6H-SiC: theory against experiment

Debye temperature. Measurements give 1200 K (6H, 300 K). Calculations give 1187 K with HSE06 hybrid DFT, 1192 K with r2SCAN meta-GGA, 1133 K with Tersoff (force field), 1150 K with PBE+D3, 1145 K with DFT (PBEsol), 1073 K with MACE-MPA-0 (machine-learned potential), 996.9 K with GFN1-xTB (tight binding), 1149 K with rev-vdW-DF2, 1150 K with revPBE and 1112 K with PET-OMAD-S (machine-learned potential).

Shear modulus. Measurements give 194 GPa (6H, ceramic, representative of fully dense polycrystal), 195 GPa (α (mainly 6H), ceramic, hot-pressed, Al-based sintering aid, ultrasonic wave speeds) and 183 GPa (α (mainly 6H), ceramic, pressureless sintered with B, residual graphite, density 3.163 g/cm3, ultrasonic wave speeds). Calculations give 186.6 GPa with revPBE, 203 GPa with r2SCAN meta-GGA, 187.4 GPa with rev-vdW-DF2, 184.6 GPa with PET-OMat-S (machine-learned potential), 182.1 GPa with Tersoff (force field), 201.3 GPa with HSE06 hybrid DFT, 185.7 GPa with DFT (PBE), 187.6 GPa with PBE+D3, 186.4 GPa with DFT (PBEsol), 175.8 GPa with PET-OMAD-S (machine-learned potential), 135.7 GPa with GFN1-xTB (tight binding) and 161.5 GPa with MACE-MPA-0 (machine-learned potential).

C44. In the lab it is 168 GPa (6H, 300 K, ultrasonic resonance). Calculations give 161.3 GPa with revPBE, 159 GPa with PET-OMat-S (machine-learned potential), 150.6 GPa with PET-OMAD-S (machine-learned potential), 116.3 GPa with GFN1-xTB (tight binding), 159.8 GPa with DFT (PBE), 136.7 GPa with MACE-MPA-0 (machine-learned potential), 159.7 GPa with Tersoff (force field), 173.5 GPa with HSE06 hybrid DFT, 159.3 GPa with DFT (PBEsol), 175 GPa with r2SCAN meta-GGA and 161.4 GPa with PBE+D3.

Electron mass. In the lab it is 0.61 m_e (6H). Calculations give 0.491 m_e with PBEsol+D3(BJ), 0.481 m_e with r2SCAN+D4, 0.502 m_e with DFT-LDA, 0.518 m_e with TM, 0.542 m_e with SCAN, 0.499 m_e with DFT (PBE), 0.535 m_e with mBJ, 0.493 m_e with DFT (PBEsol), 0.612 m_e with GFN1-xTB (tight binding), 0.5 m_e with r2SCAN+rVV10, 0.545 m_e with HSE06 hybrid DFT, 0.5 m_e with r2SCAN meta-GGA, 0.607 m_e with GLLB-SC and 0.49 m_e with HSE06 with spin-orbit coupling where it matters, over all directions.